First-principles data

BaCaLa (P4/nmm), (100) surface, 7.8 Å film by HSE06 hybrid DFT (remark: doubtful: it includes the strain energy of another functional's geometry) → surface energy 0.5 J/m²
Se18S8I (P1, triclinic), closely spaced dopants by DFT-LDA (remark: doubtful: it includes the strain energy of another functional's geometry) → interaction energy of the pair (negative for attraction) -0.800 eV
In2GeGa2Te5 (Cm, monoclinic), lead-for-gallium substitution (Pb_Ga) (site 2 of 2), on 1 of 6 sublattice sites by r2SCAN meta-GGA → substitution energy -0.4 eV
PtPdGe (P3m1, trigonal) by DFT (PBEsol) → bulk modulus 164 GPa
Co4RhTi5 (P4/mmm, tetragonal), (101) surface plane, t_film = 11.5 Å by BEEF-vdW → magnetic moment 0.2 μB per atom
HgSe (Pmn2_1, orthorhombic), (100) surface plane, t_film = 15.8 Å by PBEsol+D3(BJ) → ionization energy 5.0 eV; vs observed: HgSe (F-43m): ionisation energy = 5.8 eV (photoelectric threshold)
Zr4AgZn (P4/mmm), (110) surface, 4.6 Å film by r2SCAN+D3(BJ)-ATM → density of states within about 0.2 eV of the Fermi level 1.300 states/eV per atom
AlB7Sb8 (Imm2) by PET-OMat-S (machine-learned potential) → longitudinal speed of sound in a polycrystal 5.065 km/s, transverse speed of sound in a polycrystal 2.900 km/s, elastic Debye temperature 348.0 K
Mg7In2 (P-31m), neutral H interstitial, 27-atom cell, In-rich by r2SCAN meta-GGA → formation energy 0.0 eV
W5V4 (C2/m, monoclinic) by CHGNet 0.3.0 (machine-learned potential) → volume 15 Å³ per atom
PtPd7Ru (Imm2, orthorhombic) by vdW-DF2 → spin polarisation near the Fermi level -4.35 %
YCuSi3 (P2/m) by PET-MAD-S 1.6 (machine-learned potential) → volume 17 Å³ per atom
Al3Ni2V (P4/mmm, tetragonal), neutral vacancy on the aluminum sublattice (v_Al) (14-fold site), 24-atom cell, chemical potentials of the pure elements by vdW-DF2 → formation energy 1.9 eV
Pb7S2Se5 (C2/m), neutral Pb vacancy (site 1 of 4), 42-atom cell, from the pure elements by PET-OMAD-S (machine-learned potential) → formation energy 1.4 eV
BiBa2 (I4/mmm, tetragonal), neutral vacancy on the barium sublattice (V_Ba) (8-fold site), periodic cell with 30 atoms by r2SCAN meta-GGA → mean outward shift of the defect site's first shell of neighbours -0.153 Å, largest shift of a host atom 0.455 Å
VTe2H (R3m, rhombohedral), two-dimensional crystal, 3L by HSE06+D3 → height between the outermost atoms 18.14 Å, mean spacing of the layers 7.233 Å